Relaxed structures from a DFT study of Cu on W's site at the 1/2⟨111⟩ edge dislocation in W (Im-3m)

They can include metastable forms and reference structures, such as a clean host or a free molecule. Learned potentials proposed many of the starting structures, and made any amorphous part.

The defect in the dipole's cell (CuW608), relaxed in PBEsol with the first 428 atoms held:
609
Lattice="39.8148 0 0 0.4843 31.2347 -2.5757 0 0 7.7272" pbc="T T T"
W 0.711 15.689 -1.291
W 3.355 15.82 -1.294
W 6.01 15.929 -1.294
W 14.012 15.882 -1.284
W 8.679 15.984 -1.291
W 11.351 15.967 -1.287
W 27.293 19.743 -1.307
W 29.903 19.706 -1.28
W 32.508 19.807 -1.268
W 24.691 19.888 -1.308
W 22.074 20.048 -1.298
W 35.114 19.969 -1.275
W 37.748 20.111 -1.284
W 0.592 20.234 -1.29
W 19.429 20.182 -1.291
W 3.272 20.339 -1.292
W 16.762 20.297 -1.286
W 5.967 20.417 -1.292
W 11.377 20.444 -1.288
W 14.076 20.389 -1.286
W 8.672 20.455 -1.29
W 28.317 24.322 -1.302
W 25.301 24.433 -1.316
W 34.634 24.493 -1.264
W 22.467 24.559 -1.307
W 37.432 24.606 -1.277
W 0.388 24.712 -1.285
W 19.688 24.675 -1.297
W 3.152 24.807 -1.289
W 16.925 24.777 -1.291
W 5.909 24.88 -1.291
W 8.663 24.918 -1.29
W 11.415 24.911 -1.289
W 14.168 24.861 -1.289
W 28.538 28.661 -1.29
W 31.413 28.692 -1.287
W 25.661 28.755 -1.287
W 34.294 28.822 -1.287
W 22.781 28.905 -1.29
W 19.92 29.047 -1.291
W 37.164 28.962 -1.287
W 40.011 29.091 -1.287
W 3.028 29.21 -1.289
W 17.08 29.177 -1.29
W 5.849 29.31 -1.29
W 14.257 29.289 -1.29
W 8.653 29.368 -1.291
W 11.45 29.361 -1.29
W 31.744 24.36 -1.244
W 5.374 9.097 -0.057
W 7.901 9.272 -0.063
W 26.541 22.045 -0.076
W 0.574 0.068 -0.001
W 17.627 0.074 -0.002
W 3.426 0.197 -0.001
W 14.772 0.211 -0.003
W 6.273 0.311 -0.003
W 11.928 0.324 0
W 9.102 0.365 -0.002
W 34.573 4.195 0
W 37.372 4.295 -0.003
W 0.37 4.408 -0.006
W 3.21 4.536 -0.01
W 6.105 4.687 -0.01
W 12.079 4.715 -0.001
W 9.093 4.819 0
W 37.193 8.722 -0.002
W 39.901 8.827 -0.008
W 2.76 8.949 -0.023
W 10.375 9.293 0.041
W 37.052 13.234 0.002
W 39.701 13.363 0
W 2.523 13.502 -0.004
W 5.157 13.643 -0.005
W 7.801 13.742 -0.004
W 13.098 13.666 0.002
W 10.452 13.753 0
W 31.679 17.526 0.002
W 34.318 17.644 0.003
W 36.952 17.787 0.001
W 18.472 17.949 0.001
W 39.592 17.923 -0.003
W 2.43 18.047 -0.005
W 5.097 18.148 -0.005
W 15.82 18.071 0.002
W 7.779 18.21 -0.003
W 10.468 18.217 0
W 13.151 18.166 0.002
W 29.042 21.943 -0.008
W 23.981 22.227 -0.038
W 34.084 22.199 0.041
W 36.724 22.337 0.015
W 21.334 22.366 -0.014
W 18.644 22.481 -0.005
W 39.41 22.452 0.003
W 2.308 22.552 -0.002
W 5.031 22.632 -0.004
W 15.933 22.578 -0.001
W 7.758 22.681 -0.003
W 10.486 22.687 -0.001
W 13.212 22.651 0
W 27.516 26.477 0.012
W 30.499 26.459 -0.01
W 24.566 26.638 -0.007
W 33.462 26.607 0.008
W 21.699 26.785 -0.009
W 36.336 26.751 0.008
W 18.875 26.91 -0.005
W 39.164 26.873 0.003
W 2.158 26.983 0
W 16.072 27.02 -0.002
W 4.952 27.076 -0.002
W 7.733 27.134 -0.003
W 10.508 27.145 -0.002
W 13.285 27.104 -0.001
W 33.269 30.965 0
W 36.119 31.087 -0.002
W 38.972 31.217 -0.001
W 12.895 9.13 0.063
W 31.534 22.019 0.076
W 7.845 6.914 1.249
W 33.685 1.962 1.288
W 36.509 2.071 1.286
W 39.346 2.193 1.285
W 2.385 2.325 1.284
W 13.895 2.44 1.286
W 5.261 2.468 1.286
W 8.141 2.579 1.282
W 11.014 2.568 1.288
W 36.365 6.465 1.286
W 39.13 6.564 1.281
W 2.091 6.674 1.271
W 4.908 6.789 1.259
W 11.331 6.902 1.325
W 36.219 10.936 1.29
W 38.894 11.047 1.287
W 1.731 11.175 1.279
W 4.355 11.326 1.27
W 6.958 11.479 1.267
W 9.565 11.543 1.288
W 12.173 11.461 1.306
W 33.473 15.345 1.292
W 36.124 15.464 1.291
W 38.766 15.598 1.287
W 1.592 15.734 1.284
W 14.896 15.844 1.292
W 4.239 15.86 1.281
W 12.24 15.945 1.29
W 6.899 15.955 1.283
W 9.57 15.986 1.287
W 28.16 19.714 1.275
W 30.771 19.728 1.302
W 25.556 19.831 1.266
W 33.374 19.86 1.307
W 22.949 19.998 1.275
W 35.988 20.02 1.298
W 20.313 20.139 1.283
W 38.631 20.154 1.289
W 1.483 20.271 1.284
W 17.653 20.261 1.288
W 4.169 20.369 1.283
W 6.868 20.435 1.285
W 12.278 20.431 1.289
W 14.973 20.361 1.29
W 9.574 20.457 1.287
W 29.625 24.324 1.299
W 26.275 24.381 1.25
W 32.724 24.407 1.321
W 23.402 24.52 1.266
W 35.573 24.531 1.308
W 20.612 24.637 1.277
W 38.357 24.643 1.295
W 1.309 24.746 1.289
W 17.845 24.745 1.283
W 4.072 24.835 1.286
W 15.086 24.836 1.286
W 6.828 24.898 1.285
W 9.58 24.921 1.286
W 12.332 24.899 1.287
W 26.622 28.713 1.289
W 29.496 28.659 1.29
W 32.372 28.73 1.287
W 23.739 28.855 1.287
W 35.253 28.87 1.289
W 20.871 29.001 1.285
W 38.115 29.006 1.289
W 1.141 29.131 1.288
W 18.025 29.135 1.285
W 3.97 29.246 1.286
W 6.786 29.336 1.285
W 12.383 29.343 1.285
W 15.196 29.255 1.286
W 9.586 29.374 1.285
W 3.644 8.994 2.544
W 6.228 9.16 2.504
W 8.746 9.3 2.54
W 27.375 21.99 2.507
W 24.843 22.174 2.525
W 1.525 0.112 2.575
W 4.377 0.238 2.574
W 15.724 0.166 2.573
W 7.218 0.338 2.571
W 12.874 0.291 2.574
W 10.042 0.362 2.574
W 35.505 4.226 2.575
W 38.308 4.331 2.572
W 1.313 4.449 2.568
W 4.167 4.583 2.566
W 7.089 4.737 2.574
W 13.058 4.661 2.581
W 10.076 4.81 2.566
W 38.098 8.755 2.572
W 0.982 8.865 2.564
W 11.222 9.255 2.642
W 35.28 13.158 2.579
W 37.936 13.276 2.577
W 0.766 13.408 2.574
W 3.401 13.55 2.571
W 13.976 13.623 2.578
W 6.037 13.683 2.571
W 11.336 13.732 2.577
W 8.685 13.758 2.573
W 32.56 17.559 2.578
W 35.196 17.692 2.578
W 37.831 17.834 2.575
W 0.66 17.966 2.572
W 16.705 18.033 2.577
W 3.317 18.084 2.57
W 14.043 18.138 2.578
W 5.99 18.174 2.571
W 8.675 18.219 2.573
W 11.364 18.205 2.576
W 29.852 21.943 2.608
W 32.369 22.081 2.645
W 34.953 22.248 2.605
W 22.222 22.323 2.556
W 19.544 22.444 2.569
W 37.614 22.377 2.585
W 0.498 22.487 2.577
W 16.838 22.548 2.574
W 3.215 22.581 2.572
W 14.12 22.63 2.576
W 5.939 22.653 2.572
W 8.667 22.688 2.573
W 11.395 22.68 2.575
W 28.518 26.434 2.583
W 31.505 26.505 2.575
W 25.536 26.583 2.568
W 22.649 26.739 2.566
W 34.427 26.659 2.583
W 37.282 26.793 2.581
W 19.814 26.871 2.57
W 40.102 26.911 2.577
W 3.09 27.016 2.574
W 17.005 26.986 2.572
W 5.88 27.1 2.573
W 8.658 27.144 2.573
W 11.433 27.137 2.574
W 14.212 27.08 2.574
W 31.377 30.904 2.578
W 34.218 31.004 2.575
W 37.07 31.13 2.574
W 3.022 6.712 3.841
W 5.87 6.835 3.829
W 5.223 11.382 3.842
W 7.826 11.514 3.846
W 26.424 19.783 3.842
W 23.821 19.945 3.847
W 27.263 24.342 3.824
W 24.346 24.479 3.839
W 21.538 24.598 3.849
W 34.625 1.996 3.863
W 37.454 2.111 3.861
W 0.48 2.236 3.86
W 3.342 2.372 3.86
W 14.856 2.39 3.862
W 6.223 2.512 3.862
W 11.973 2.532 3.86
W 9.099 2.584 3.859
W 37.286 6.497 3.86
W 0.238 6.599 3.854
W 8.96 6.919 3.85
W 12.319 6.864 3.899
W 37.113 10.971 3.865
W 39.78 11.088 3.86
W 2.609 11.222 3.852
W 13.041 11.413 3.883
W 10.437 11.53 3.874
W 34.358 15.382 3.868
W 37.005 15.508 3.865
W 39.646 15.643 3.862
W 2.473 15.778 3.858
W 15.778 15.802 3.867
W 5.124 15.897 3.857
W 13.127 15.916 3.867
W 7.788 15.974 3.86
W 10.46 15.981 3.864
W 29.031 19.7 3.86
W 31.639 19.763 3.882
W 34.242 19.916 3.879
W 21.195 20.095 3.856
W 36.866 20.067 3.87
W 18.542 20.222 3.863
W 39.518 20.195 3.863
W 2.377 20.306 3.859
W 15.868 20.331 3.865
W 5.068 20.395 3.859
W 7.77 20.447 3.861
W 13.178 20.412 3.865
W 10.476 20.453 3.863
W 30.748 24.329 3.899
W 33.686 24.453 3.89
W 36.505 24.568 3.879
W 18.767 24.71 3.857
W 39.28 24.678 3.868
W 2.231 24.778 3.863
W 16.005 24.808 3.861
W 4.99 24.859 3.861
W 7.746 24.911 3.861
W 10.498 24.919 3.862
W 13.25 24.882 3.862
W 27.58 28.676 3.862
W 30.454 28.664 3.868
W 24.7 28.804 3.863
W 33.333 28.774 3.864
W 36.209 28.917 3.865
W 21.824 28.954 3.861
W 39.063 29.049 3.864
W 18.971 29.092 3.86
W 2.086 29.171 3.863
W 16.137 29.217 3.861
W 4.91 29.28 3.861
W 13.319 29.319 3.861
W 7.72 29.356 3.861
W 10.518 29.371 3.861
W 16.676 0.12 5.149
W 5.325 0.277 5.149
W 13.822 0.253 5.149
W 8.161 0.356 5.148
W 36.438 4.259 5.149
W 39.246 4.369 5.146
W 2.259 4.491 5.142
W 5.133 4.634 5.141
W 11.078 4.768 5.137
W 39.001 8.79 5.146
W 1.873 8.905 5.135
W 4.513 9.043 5.108
W 7.064 9.223 5.073
W 1.645 13.455 5.149
W 4.278 13.598 5.146
W 6.918 13.717 5.147
W 38.711 17.879 5.149
W 1.544 18.008 5.147
W 4.206 18.118 5.146
W 6.884 18.195 5.147
W 28.222 21.951 5.107
W 25.703 22.115 5.086
W 23.107 22.277 5.124
W 20.442 22.406 5.141
W 17.742 22.515 5.148
W 4.122 22.608 5.147
W 6.848 22.669 5.148
W 29.501 26.424 5.149
W 23.604 26.691 5.143
W 20.755 26.829 5.144
W 17.939 26.949 5.147
W 6.806 27.119 5.148
W 9.583 27.148 5.149
W 15.141 27.052 5.149
W 39.438 0.025 5.15
W 2.475 0.155 5.151
W 10.984 0.347 5.151
W 14.028 4.606 5.156
W 8.095 4.783 5.159
W 36.287 8.69 5.151
W 12.057 9.2 5.225
W 9.556 9.3 5.156
W 36.167 13.195 5.154
W 38.819 13.319 5.152
W 12.218 13.703 5.154
W 9.568 13.762 5.15
W 33.439 17.599 5.154
W 36.074 17.739 5.153
W 17.589 17.992 5.153
W 14.932 18.106 5.154
W 9.572 18.221 5.15
W 12.259 18.189 5.153
W 30.696 21.97 5.212
W 33.223 22.145 5.207
W 35.836 22.293 5.172
W 38.511 22.415 5.157
W 1.403 22.52 5.151
W 15.027 22.606 5.151
W 9.577 22.69 5.15
W 12.304 22.668 5.151
W 26.515 26.529 5.15
W 32.489 26.555 5.159
W 35.384 26.706 5.16
W 38.225 26.834 5.155
W 1.223 26.947 5.152
W 4.022 27.047 5.15
W 12.358 27.123 5.15
W 32.322 30.931 5.152
W 35.168 31.045 5.15
W 38.021 31.173 5.15
W 35.567 2.032 6.438
W 38.399 2.151 6.436
W 1.431 2.28 6.436
W 4.301 2.42 6.437
W 12.933 2.49 6.436
W 7.182 2.55 6.436
W 10.057 2.582 6.439
W 35.444 6.435 6.438
W 38.208 6.53 6.435
W 1.163 6.636 6.426
W 3.961 6.749 6.413
W 6.849 6.882 6.393
W 35.324 10.903 6.442
W 38.005 11.008 6.439
W 0.849 11.131 6.433
W 3.483 11.273 6.424
W 6.089 11.435 6.417
W 8.694 11.537 6.429
W 35.241 15.422 6.443
W 37.886 15.553 6.44
W 13.293 6.811 6.466
W 10.273 6.922 6.451
W 11.304 11.501 6.455
W 19.299 15.621 -1.288
W 16.66 15.758 -1.285
W 26.237 4.123 0
W 29.009 4.099 0.001
W 31.787 4.124 0.002
W 23.454 4.196 -0.001
W 20.667 4.303 0.005
W 17.843 4.416 0.004
W 14.993 4.554 0.006
W 23.571 8.639 -0.004
W 26.271 8.576 0.032
W 29.014 8.553 -0.003
W 31.744 8.574 0.004
W 34.472 8.634 0.001
W 20.865 8.728 -0.006
W 18.161 8.838 0.009
W 15.492 8.967 0.025
W 29.02 13.018 0.001
W 31.71 13.046 0.003
W 23.663 13.133 -0.006
W 26.336 13.052 -0.005
W 34.389 13.123 0.003
W 21.013 13.244 -0.001
W 18.366 13.383 -0.002
W 15.733 13.527 0.002
W 26.379 17.539 -0.005
W 29.028 17.48 -0.001
W 23.743 17.665 -0.005
W 21.112 17.812 -0.002
W 27.61 30.898 -0.001
W 30.434 30.887 0.002
W 24.773 30.992 0.001
W 21.921 31.125 0.001
W 25.275 1.931 1.289
W 28.076 1.874 1.288
W 30.874 1.888 1.287
W 22.459 2.03 1.289
W 19.625 2.155 1.289
W 16.772 2.291 1.288
W 28.094 6.328 1.29
W 30.845 6.334 1.289
W 25.347 6.359 1.283
W 33.605 6.383 1.289
W 19.833 6.533 1.292
W 22.617 6.463 1.305
W 17.062 6.647 1.301
W 14.251 6.765 1.31
W 25.418 10.834 1.278
W 28.114 10.785 1.287
W 30.82 10.793 1.289
W 33.527 10.847 1.291
W 22.745 10.887 1.297
W 20.057 11.023 1.285
W 17.404 11.147 1.293
W 14.777 11.299 1.301
W 25.468 15.323 1.283
W 28.134 15.259 1.284
W 30.807 15.267 1.289
W 22.818 15.44 1.283
W 20.178 15.574 1.286
W 17.54 15.712 1.29
W 18.581 0.029 2.575
W 27.163 4.108 2.578
W 29.934 4.101 2.577
W 32.713 4.144 2.576
W 24.385 4.169 2.576
W 21.593 4.261 2.575
W 18.786 4.376 2.579
W 15.948 4.505 2.583
Cu 24.482 8.615 2.578
W 27.206 8.561 2.578
W 29.925 8.555 2.579
W 32.654 8.59 2.577
W 21.756 8.696 2.572
W 35.379 8.661 2.577
W 19.056 8.799 2.578
W 16.377 8.921 2.594
W 13.755 9.07 2.624
W 27.23 13.036 2.575
W 29.917 13.021 2.577
W 24.552 13.1 2.571
W 32.604 13.067 2.578
W 21.891 13.211 2.57
W 19.246 13.337 2.573
W 16.61 13.477 2.577
W 27.26 17.509 2.572
W 29.911 17.483 2.576
W 24.62 17.619 2.571
W 21.989 17.763 2.573
W 19.353 17.904 2.576
W 28.552 30.883 2.577
W 25.72 30.955 2.576
W 22.872 31.079 2.577
W 20.016 31.217 2.575
W 26.243 6.37 3.85
W 26.294 10.784 3.845
W 26.211 1.903 3.864
W 29.009 1.871 3.865
W 31.808 1.907 3.863
W 23.401 1.995 3.864
W 20.573 2.112 3.866
W 17.726 2.244 3.865
W 29.013 6.321 3.865
W 31.766 6.346 3.865
W 23.512 6.406 3.871
W 34.522 6.407 3.864
W 20.756 6.503 3.866
W 17.99 6.609 3.873
W 15.194 6.724 3.884
W 29.017 10.787 3.864
W 31.725 10.806 3.865
W 23.621 10.885 3.863
W 34.425 10.874 3.867
W 20.948 10.98 3.86
W 18.288 11.102 3.866
W 15.649 11.246 3.874
W 26.356 15.295 3.859
W 29.025 15.254 3.862
W 31.697 15.287 3.866
W 23.701 15.396 3.858
W 21.059 15.528 3.861
W 18.42 15.666 3.865
W 28.08 4.106 5.149
W 22.684 8.666 5.118
W 28.119 13.017 5.147
W 25.445 13.072 5.149
W 22.777 13.171 5.147
W 20.128 13.291 5.148
W 28.143 17.489 5.149
W 25.498 17.576 5.147
W 22.866 17.715 5.148
W 26.666 30.921 5.15
W 25.313 4.143 5.154
W 30.861 4.109 5.154
W 22.525 4.228 5.154
W 33.642 4.167 5.152
W 19.725 4.337 5.154
W 16.899 4.46 5.158
W 25.384 8.591 5.154
W 28.099 8.555 5.158
W 30.832 8.562 5.152
W 33.563 8.61 5.155
W 19.957 8.763 5.158
W 17.267 8.878 5.161
W 14.618 9.016 5.188
W 30.814 13.031 5.154
W 33.497 13.093 5.154
W 17.488 13.429 5.151
W 14.855 13.576 5.154
W 30.795 17.499 5.153
W 20.233 17.858 5.151
W 29.493 30.878 5.152
W 23.824 31.035 5.153
W 20.969 31.171 5.151
W 27.145 1.884 6.44
W 29.941 1.876 6.439
W 32.746 1.932 6.44
W 24.339 1.959 6.44
W 21.516 2.069 6.44
W 18.677 2.199 6.441
W 15.815 2.34 6.439
W 27.18 6.335 6.438
W 29.929 6.326 6.441
W 24.429 6.387 6.441
W 32.684 6.363 6.441
W 21.674 6.47 6.444
W 18.912 6.571 6.446
W 27.216 10.796 6.435
W 29.919 10.786 6.44
W 32.626 10.824 6.442
W 21.836 10.945 6.437
W 24.519 10.851 6.435
W 19.171 11.06 6.439
W 16.526 11.194 6.447
W 27.245 15.274 6.435
W 29.916 15.256 6.439
W 32.585 15.313 6.443
W 24.584 15.359 6.434
W 21.937 15.483 6.435
W 16.132 6.686 6.456
W 13.907 11.356 6.457
